First-principles data

MgO in Fm$\bar{3}$m, cubic, B-vacancy pair (BMg–VO), charge state +3 by r2SCAN -> average Bader charge of 3 Mg atoms 3.6 Å from the defect center 1.66 e, atoms-in-molecules (AIM) charge of one oxygen atom 3.9 Å from the defect's center -1.66 e